Compound & Symmetry & System & Functional & Remark & Result \\
\hline
GdLiO2(100) & Pnma & 11.3 Å film & DFT (PBEsol) & - & average nearest-neighbor distance ⟨d_NN⟩ 1.966 Å; film thickness (nucleus to nucleus) 10.07 Å; minimum atomic pair distance r_min 1.847 Å \\
Sn2Au2Sb(010) & Cmc21 & 6.3 Å film & DFT (r2SCAN) & - & average nearest-neighbor distance ⟨d_NN⟩ 2.697 Å; film thickness (nucleus to nucleus) 5.327 Å; minimum atomic pair distance r_min 2.673 Å \\
Bi2Sn2Ca(10-11) & R-3m & 11.6 Å film & DFT (r2SCAN) & - & average nearest-neighbor distance ⟨d_NN⟩ 2.985 Å; film thickness (nucleus to nucleus) 11.79 Å; minimum atomic pair distance r_min 2.816 Å \\
Au2Yb(110) & I4/mmm & 10.3 Å film & DFT (r2SCAN) & doubtful & average nearest-neighbor distance ⟨d_NN⟩ 2.973 Å; minimum atomic pair distance r_min 2.947 Å \\
YNbSn & P4/nmm & (100) surface, 6.2 Å film & DFT (r2SCAN) & - & average nearest-neighbor distance ⟨d_NN⟩ 2.904 Å; film thickness (nucleus to nucleus) 4.444 Å; minimum atomic pair distance r_min 2.721 Å \\
Al3Rh(11-20) & P63/mmc & 8.5 Å film & DFT (r2SCAN) & - & average nearest-neighbor distance ⟨d_NN⟩ 2.479 Å; film thickness (nucleus to nucleus) 6.587 Å; minimum atomic pair distance r_min 2.369 Å \\
Sn4Rh(101) & P4/nbm & 8.5 Å film & DFT (r2SCAN) & - & average nearest-neighbor distance ⟨d_NN⟩ 2.659 Å; film thickness (nucleus to nucleus) 7.100 Å; minimum atomic pair distance r_min 2.600 Å \\
Sn6Mn6Hf(10-11) & P6/mmm & 8.2 Å film & DFT (PBEsol) & - & average nearest-neighbor distance ⟨d_NN⟩ 2.635 Å; film thickness (nucleus to nucleus) 7.027 Å; minimum atomic pair distance r_min 2.525 Å \\
CsCl2(010) & C2/m & 7.1 Å film & DFT (PBEsol) & - & average nearest-neighbor distance ⟨d_NN⟩ 2.660 Å; film thickness (nucleus to nucleus) 4.500 Å; minimum atomic pair distance r_min 2.123 Å \\
Sr2Ca2SbBiO(100) & I4mm & 7.1 Å film & DFT (r2SCAN) & - & average nearest-neighbor distance ⟨d_NN⟩ 2.737 Å; film thickness (nucleus to nucleus) 4.933 Å; minimum atomic pair distance r_min 2.309 Å \\
ordered MgSe0.5Te0.5(110) & I-42d & 4.4 Å film & hybrid DFT (HSE06) & - & average nearest-neighbor distance ⟨d_NN⟩ 2.551 Å; film thickness (nucleus to nucleus) 2.884 Å; minimum atomic pair distance r_min 2.496 Å \\
VCs2OF5(100) & I4mm & 6.2 Å film & DFT (r2SCAN) & - & average nearest-neighbor distance ⟨d_NN⟩ 2.062 Å; film thickness (nucleus to nucleus) 5.474 Å; minimum atomic pair distance r_min 1.625 Å \\